Simulation summary

formula; case; theory; remark; core-level Si 2p3/2 binding-energy shift (relative to Si bonded to C and 3 Cl in gaseous Si(nPr)Cl3) [eV]; initial-state part of the Si 2p3/2 shift (relative to Si bonded to C and 3 Cl in gaseous Si(nPr)Cl3) [eV]; final-state (screening) part of the Si 2p3/2 shift (relative to Si bonded to C and 3 Cl in gaseous Si(nPr)Cl3) [eV]
amorphous SiO2 with a surface OH density of 4.1 nm⁻²; "Si atom (in Cl3Si; bonded to 3 Cl, and to O of the surface) of the adsorbed product of the step O-H* + Si(nPr)Cl3 → O-SiCl3* + C3H8, coverage 0.69 per nm²"; r2SCAN ΔSCF on r2SCAN+rVV10 geometries; "not checked against measurements; one small patch, and a learned potential made the glass; the surface is metastable, as it has a lower form; the product may have lower forms"; 0.70; 1.12; -0.42